Within DFT-PBEsol, a slab cut parallel to the (11-20) plane of SrMg2CO (about 8 Å thick, orientation given in the ordered crystal's axes, with barium in place of the outermost strontium) (remark: doubtful) is found to have a shortest interatomic distance between a substituted site and the remainder of the film of 2.594 Å.
A two-dimensional crystal of Si3H (F-terminated in place of the outermost H) was studied in DFT-PBEsol (remark: doubtful), where its shortest interatomic distance between a substituted site and the remainder of the film equals 1.609 Å.